First-principles data

DFT (PBEsol) predicts that Pt2FeNi2Si2 in C2/m, No. 12 (FM configuration) has an average volume per atom of 12.3 Å³/atom.
SevenNet-l3i5+D3(BJ) (machine-learned potential) predicts that Ca6SO2F6 in P-31m, No. 162 has a bulk elastic modulus of 74 GPa.
DFT (PBEsol) predicts that Sc8AsP5Te2 in Immm, No. 71 has a D(E) averaged from about 0.4 eV below to about 0.4 eV above EF of 0.282 states/eV per atom.
r2SCAN+D3(BJ) predicts that C18H10Cl2 in P-1, No. 2 (remark: doubtful) has a me* of 4.42 m₀.